DFT results

Crystal; Space group; Case; Method; Remark; Result
Sc4C3; I-43d; Fe substituting for Sc, 1 in 16; r2SCAN; -; "lattice parameter a 7.186 Å; average distance from the dopant site to its 3 nearest neighbors 1.910 Å; atomic volume change ΔΩ/Ω0 -0.806 %"
hexagonal Ti3Sn; -; (10-10)-oriented surface, t_film = 10.1 Å; HSEsol; -; calculated bandgap energy 0.0 eV
Pb3CdSn3Te7; P1; neutral tellurium vacancy defect (site 7 of 7), simulation box of 28 atoms; r2SCAN+SOC; -; calculated occupied-unoccupied gap 0.118 eV
RuIrCo3; -; slab model of the (010) surface, ≈7-Å-thick layer with the outermost Co substituted by Ni, indices in the ordered crystal's lattice basis; r2SCAN; -; "DOS within ~0.2 eV of EF 1.170 states/eV per atom; spin polarisation near the Fermi level -16.97 %; largest atomic spin magnetic moment 2.057 μ_B"
ordered Sn0.5Ge0.5S0.375Se0.625; Pm; substitutional antimony on the selenium site (site 4 of 5), 1 of 10 replaced; PET-OMat-S (machine-learned potential); doubtful: it includes the strain energy of another functional's geometry; ΔE_sub 1.5 eV
TiCuSb; I4/mmm; (001) surface, 20.1 Å film; PBEsol; -; WF 3.7 eV
Ag3VS3Se; R3m; Pb substituting for Ag, 1 in 12; GAM; -; "net magnetic moment of the simulation cell (spin only) 1.002 μ_B; largest atomic spin magnetic moment 0.865 μ_B"
Cs2KCr3Te6; C2/m; -; r2SCAN; -; enthalpy of formation -0.8 eV/atom
Zr6C5O; C2/m; (010)-oriented surface, t_film = 14.8 Å; HSE06; -; WF 3.4 eV
YScPd4Sn2; R-3m; Al substituting for Sn, 1 in 8; HSE06; doubtful; ΔE_sub -0.1 eV
Ti7Co3; P63mc; neutral Ti vacancy (site 2 of 3), 40-atom cell; r2SCAN; -; DOS within ~0.4 eV of EF 1.154 states/eV per atom
TiNiGe; Pnma; (010) surface, 5.6 Å film; r2SCAN; -; "mean nearest-neighbor separation 2.395 Å; height difference between the highest and lowest nuclei in the film 4.231 Å; min. internuclear distance 2.314 Å"